Simulation summary

When phosphorus at the nitrogen position (P_N) (next to 1 Cr and 5 Ti) in tetragonal CrN4Ti3 (P4/mmm) (1 in 16) is calculated with GGA-PBEsol, the density of states within about 0.4 eV of the Fermi level is 0.448 states/eV per atom, the spin polarisation near the Fermi level is 1.52 %, the net spin moment of the cell is 0.505 μB and the largest spin moment on one atom is 2.245 μB.

When tetragonal Ga6La (P4/nbm) is calculated with r2SCAN meta-GGA (remark: doubtful), the density of states within about 0.4 eV of the Fermi level is 0.137 states/eV per atom.

We ran r2SCAN+rVV10 on α-Zr (P63/mmc) and found that its density of states within about 0.4 eV of the Fermi level is 1.028 states/eV per atom.

We ran DFT-LDA on monoclinic Al5As2GaP4 (Cm) and found that its density of states within about 0.4 eV of the Fermi level is 0.243 states/eV per atom.

We ran r2SCAN meta-GGA on a neutral cobalt-on-iron antisite (Co_Fe) in trigonal CoFeNi (P3m1) (27-atom cell) and found that its density of states within about 0.4 eV of the Fermi level is 0.965 states/eV per atom, its spin polarisation near the Fermi level is -72.91 %, its net spin moment of the cell is 47.57 μB and its largest spin moment on one atom is 2.918 μB.

We ran GGA-PBE on a neutral missing germanium atom (V_Ge) in tetragonal GeSiW (I4mm) (under -1% of biaxial strain in the (001) plane, 27-atom cell) and found that its density of states within about 0.4 eV of the Fermi level is 0.339 states/eV per atom.

When W substituting for Ta in TaHf5CN5 (P3m1) (1 in 4) is calculated with r2SCAN meta-GGA (remark: doubtful: the cells may differ in a second way, such as a distortion that only some of them made, so their differences needn't come from the stated change), the density of states within about 0.4 eV of the Fermi level is 0.229 states/eV per atom.

We ran GGA-PBEsol on a neutral missing tungsten atom (V_W) in orthorhombic ordered W0.5Mo0.5C (Pmm2) (32-atom cell) and found that its density of states within about 0.4 eV of the Fermi level is 0.309 states/eV per atom.

When a neutral copper-on-nickel antisite (Cu_Ni) in trigonal CuNiSb2 (P-3m1) (36-atom cell) is calculated with r2SCAN meta-GGA, the density of states within about 0.4 eV of the Fermi level is 0.372 states/eV per atom.

We ran AM05 on orthorhombic HfYZr2 (Pmm2) and found that its density of states within about 0.4 eV of the Fermi level is 1.039 states/eV per atom.

When platinum at the copper position (Pt_Cu) in rhombohedral CuInSTe (R3m) (1 in 7) is calculated with r2SCAN meta-GGA, the density of states within about 0.4 eV of the Fermi level is 0.284 states/eV per atom.

When Cu3Ru (Pm-3m) is calculated with r2SCAN meta-GGA, the density of states within about 0.4 eV of the Fermi level is 0.904 states/eV per atom.